crystal & space group & case & method & remark & surface energy [J/m2] \\
\hline
CrSbS3 & Pnma & (001) surface, 12.5 Å film & r2SCAN meta-GGA & - & 0.15 \\
TaRuCoZn(110) & F$\bar{4}$3m, #216 & 4.2 Å thick layer & HSE06 hybrid DFT & doubtful: it includes the strain energy of another functional's geometry & 2.63 \\
Ag2HgSiSe4 & I-42m & (100) surface, 14.6 Å film & r2SCAN meta-GGA & - & 0.42 \\
TiMnGaC(10$\bar{1}$0) & P6$_3$mc, #186 & 7.7 Å thick layer & GGA-PBEsol & - & 2.66 \\
RuCuAl2 & Fm-3m & (110) surface, 10.5 Å film & r2SCAN+SOC & doubtful: it includes the strain energy of another functional's geometry & 1.55 \\
SrGa$_6$(101) & P4/nbm, #125 & 4.8 Å thick layer & HISS & doubtful: it includes the strain energy of another functional's geometry & 0.67 \\
TaRhP(001) & Pnma, #62 & 7.1 Å thick layer & r2SCAN+D3(BJ)-ATM & - & 2.49 \\
Au$_2$Al(001) & Pnma, #62 & 13.3 Å thick layer & HSE06 hybrid DFT & doubtful: it includes the strain energy of another functional's geometry & 1.24 \\
CeAu₄Zn₂ & #139 & (100) slab, 10.4 Å film & r2SCAN meta-GGA & doubtful: it includes the strain energy of another functional's geometry & 1.14 \\
MnCoGe(10$\bar{1}$0) & P$\bar{6}$2m, #189 & 21.0 Å thick layer & GGA-PBEsol & - & 2.24 \\
Hg$_2$Zn$_2$SeTe$_3$(11$\bar{2}$0) & P3m1, #156 & 6.6 Å thick layer & GGA-PBEsol & - & 0.21 \\
Ca2LaCu4Ga2 & C2/m & (110) surface, 7.8 Å film & GGA-PBEsol & - & 1.15 \\
Y$_2$Nb$_2$C$_3$(110) & C2/m, #12 & 9.7 Å thick layer & MACE-MPA-0 (machine-learned potential) & - & 1.81 \\
CaZnPH(11$\bar{2}$0) & P6$_3$mc, #186 & 9.9 Å thick layer & r2SCAN meta-GGA & - & 0.81 \\
Mo$_3$MnAl$_2$C$_2$(11$\bar{2}$0) & P3m1, #156 & 4.4 Å thick layer & PET-OMat-S (machine-learned potential) & - & 2.41 \\
Hf$_2$NbVN$_4$(010) & Cm, #8 & 4.7 Å thick layer & r2SCAN meta-GGA & - & 2.77 \\